LAK on r²SCAN geometries predicts that a Zn atom (neighbours O at 1.90, 1.94, 1.95 and 2.25 Å; nearest metal Ga at 3.06 Å; 2.4 Å from the defect) at interstitial H (charge +1; as a hydroxyl; nearest metals Zn at 2.4 Å, Zn at 2.4 Å, Ga at 2.7 Å, In at 2.9 Å and Zn at 3.4 Å) in low-density a-InGaZnO4 model with ρ = 4.75 g·cm⁻³ (remark: such values missed their lab check; a learned potential made the glass) has a C_Q (e²qQ/h) of ⁶⁷Zn of 28.4 MHz and a quadrupolar asymmetry of 0.40.

rev-vdW-DF2 gives the band of the antisymmetric Hf-Cl stretch of Cl bonded to Hf (one mode per cell) at the reacting site before the step O-HfCl3* + NH3 → O-HfCl2(NH2)* + HCl (earlier: HfCl4 binds at O-H and loses Cl as HCl) on α-cristobalite SiO2(101) slab bearing 4.9 single silanols (≡Si-OH) per square nanometer of surface (1.6 nm² cell) (remark: such values missed their lab check in r2SCAN+rVV10; less sure, as it couples to atoms that were held) an ω_harm of 348 cm⁻¹.

dielectric-dependent range-separated hybrid r²SCAN gives W on S's site beside a vacancy of S across the layer in free-standing monolayer 2H-WS2 (remark: such values missed their lab check) an acceptor ionization energy (−/0) of 2.29 eV, a transition level ε(−/0) measured down from the CBM of 0.64 eV and a (0/-1) charge transition level relative to the vacuum level of -4.14 eV.

rev-vdW-DF2 predicts that the reaction Al(EtCp)Cl2* → Al(EtCp)Cl* + Cl* on Al-terminated RuAl(100) (remark: this method puts whole depositions too far uphill) has a ΔE of reaction with adsorbates at infinite separation of 0.39 eV.

DD-RSH-CAM predicts that Ge_Zn in inverse spinel Zn2SnO4 (P4_122) (on the 4a site with 6 O neighbours at a mean 2.13 Å) (remark: a further charge may be stable; a lower state may be missing) has a q_max (stable charge states) of 2 e and a lowest thermodynamically stable charge state of 0.00 e.

LAK on r²SCAN geometries predicts that an O atom (bonded to 3 In and 1 Zn at 1.98 to 2.22 Å) in amorphous InGaZnO_x (In/Ga/Zn molar ratio 5/1/3) (defect-free, quenched sample 3) (remark: such values missed their lab check; a learned potential made the glass) has a C_Q (e²qQ/h) of ¹⁷O of 1.64 MHz.

r²SCAN+rVV10 gives a Cl atom (bonded to H, and to Hf of the surface; donating an H bond to O) of intact adsorbed HCl on hydroxylated monoclinic HfO2(-111), with 2.3 terminal OH and 2.3 bridging OH per nm² (coverage 0.76 per nm²) (remark: at best metastable, as a reacted form is lower) a r(Cl-H) of 1.32 angstrom, an interatomic distance of the Cl-Hf bond (adsorbate to substrate) of 3.02 angstrom, a H···O distance of the donated hydrogen bond of 1.93 angstrom and a vertical distance above the highest heavy atom of the adsorbate-free surface of 1.0 angstrom.

RPBE//rev-vdW-DF2 gives CH3CHCHC(ads) → CH2CHCHC(ads) + H(ads) on Al3Sc(111) with mixed Al/Sc termination a forward barrier E_a,fwd, referenced to the adsorbed reactant of 1.03 eV.

r²SCAN + transition-state theory with a kT/h prefactor predicts that oxygen vacancy (V_O) close to the interface between amorphous HfO2 and amorphous In3GaZn2O8 (1.4 Å into the amorphous HfO2 from interface 2, total charge +1, reaction: H in the O vacancy → the vacancy + H on a nearby anion) (remark: one path at one site in one model; not checked against measurements) has a base-10 logarithm of the zero-point-corrected forward rate in s⁻¹ at 125 °C of -1.6, a base-10 logarithm of the zero-point-corrected forward rate in s⁻¹ at 400 °C of 4.5, a log10 k_r (s⁻¹, ZPE-corrected, T = 125 °C) of 3.3 and a log10 k_r (s⁻¹, ZPE-corrected, T = 400 °C) of 7.4.

harmonic transition-state theory on r²SCAN+rVV10//rev-vdW-DF2 predicts that the reaction HN(CH3)2* → N(CH3)2* + H* on Si-terminated TaSi2(10-12) (remark: the same calculation in rev-vdW-DF2 missed its lab check on barriers) has a lg(k_fwd/s⁻¹) at 200 °C of 4.3, a lg(k_fwd/s⁻¹) at 300 °C of 5.8, a lg(k_fwd/s⁻¹) at 400 °C of 6.9, a log10 of the reverse rate constant in s⁻¹ at 300 °C, per site at unit coverages of 1.1 and a log10 of the reaction probability per gas-surface collision at 300 °C of -0.5.

RPBE//rev-vdW-DF2 gives the surface reaction P(CH3)3_ads → P(CH3)2_ads + CH3_ads over Cu(111) (remark: not checked against measurements) a ΔE of reaction with adsorbates at infinite separation of 1.01 eV.

binary-encounter-Bethe (BEB) theory on Hartree-Fock orbitals with an ωB97M-V threshold predicts that gaseous i-C4H10 (name: isobutane) (remark: not checked against measurements) has an electron-impact total ionization cross section (TICS) at 100 eV of 10.8 Å², an electron-impact total ionization cross section (TICS) at 200 eV of 8.54 Å², an electron-impact total ionization cross section (TICS) at 500 eV of 4.98 Å² and an electron-impact total ionization cross section (TICS) at 1000 eV of 3.01 Å².

LDA predicts that antipolar orthorhombic Pbca Hf0.5Zr0.5O2 with cation fractions of 12.5% yttrium and 12.5% niobium (stress-free, one quasi-random Hf12Zr12Y4Nb4O64 cell) (remark: not checked against measurements) has a shortest pseudocubic lattice parameter of 4.983 angstrom, a b_pc (a_pc ≤ b_pc ≤ c_pc) of 5.036 angstrom and a longest cell edge in the pseudocubic setting of 5.201 angstrom.

r²SCAN gives the H_i-N_i complex in diamond cubic Si (charge 0, C1 symmetry, local vibrational mode: the 3rd highest of 4) (remark: the structure may be metastable in r2SCAN) a mode kinetic energy fraction on the defect N of 0.70, a mode kinetic energy fraction on the defect H of 0.10, a mode KE fraction on one Si (1.70 Å from defect N) of 0.10, a mode KE fraction on one Si (1.71 Å from defect N) of 0.09 and an angle of the mode eigenvector to a ⟨111⟩ axis at the defect's nitrogen atom of 1 deg.

r²SCAN + Boltzmann transport with a constant mean free path predicts that WRh3 (P63/mmc) (r2SCAN structure) (remark: not checked against measurements) has a [ρ(B) − ρ(0)]/ρ(0) (orbital, B ⊥ J, mean of three axes, Bλ = 100 T nm) of 1.3 %, a [ρ(B) − ρ(0)]/ρ(0) (orbital, B ⊥ J, mean of three axes, Bλ = 1000 T nm) of 37 %, a longitudinal orbital magnetoresistance Δρ/ρ at Bℓ = 100 T nm, averaged over three axes of 0.39 % and a longitudinal orbital magnetoresistance Δρ/ρ at Bℓ = 1000 T nm, averaged over three axes of 7.5 %.

LAK on r²SCAN geometries predicts that an In atom (bonded to 5 O; 2.94 Å from the defect) at interstitial H (charge -1; as a hydroxyl; nearest metals Zn at 2.4 Å, Zn at 2.4 Å, In at 2.6 Å, In at 2.7 Å and In at 2.9 Å) in amorphous InGaZnO_x (In/Ga/Zn molar ratio 3/1/2) (remark: such values missed their lab check, which had only other elements; a learned potential made the glass; the structure isn't a minimum in HSE06; it may ionize in a larger cell; metals trap two of the electrons, and in HSE06 such forms are almost never as stable as charge +1; includes a lasting rearrangement of the glass) has a quadrupole coupling constant C_Q of ¹¹⁵In of -95 MHz.